First-principles data

| formula | symmetry | system | theory | calculated band gap [eV] |
|---|---|---|---|---|
| Al3As2Sb | P3m1 | (11-20) surface, 6.2 Å film | HSE06@PBE | 0.66 |